Simulation summary

According to DFT (r2SCAN), Be3Sc2Th3O12 [Ia-3d] has a net moment of 0.00 μB per atom.

At the r2SCAN+rVV10 level, Bi₂VLu [C2/m] shows an energy of formation of -0.43 eV per atom.

According to r2SCAN+U, MoMn₂MgO₆ [Ibca] has a volume of 11.2 Å³ per atom.

According to r2SCAN+rVV10, RuAg₃Cl₆ [P-31c] has a net moment of 0.00 μB per atom.